zirconium disilicide (ZrSi2) (#63), Sb_Si, the lowest of the inequivalent sites, rich limits set by the pure elements or spontaneous vacancies, ignoring other compounds by PBEsol on r2SCAN geometries (remark: not checked against measurements) => heat of solution of bulk antimony at the Zr-rich limit -0.23 eV, heat of solution of bulk antimony at the Si-rich limit 0.91 eV
RuSi (Pm-3m), Co on Si's site, rich limits set by the pure elements or spontaneous vacancies, ignoring other compounds by RPBE on r2SCAN geometries (remark: not checked against measurements; a structure wasn't relaxed in its final electronic state; may not be converged with the cell's size) => heat of solution of bulk cobalt at the Ru-rich limit 0.69 eV, heat of solution of bulk cobalt at the Si-rich limit 1.16 eV